Ti3AlP4 [P63/mmc] / r2SCAN+rVV10 (remark: the magnetic order is undecided) / largest local moment: 0.57 Bohr magnetons / magnetisation μ0M: 0.00 T / absolute value of the spin polarization at EF: 0.00 % / energetic preference for ferromagnetism over the lowest-lying alternative ordering: -1 meV per magnetic atom
BaMn3FeF11 [R3c] / r²SCAN / largest local moment: 4.18 Bohr magnetons / magnetisation μ0M: 0.51 T / energetic preference for ferromagnetism over the lowest-lying alternative ordering: -80 meV per magnetic atom
intermetallic PmUSn3 [P-4m2] / r²SCAN (remark: 4f moments left out) / largest local moment: 2.53 Bohr magnetons / magnetisation μ0M: 0.00 T / absolute value of the spin polarization at EF: 0.00 % / energetic preference for ferromagnetism over the lowest-lying alternative ordering: -30 meV per magnetic atom
Fe3GaO6 [C2/m] / r2SCAN+U / largest local moment: 3.99 Bohr magnetons / magnetisation μ0M: 0.00 T / energetic preference for ferromagnetism over the lowest-lying alternative ordering: -109 meV per magnetic atom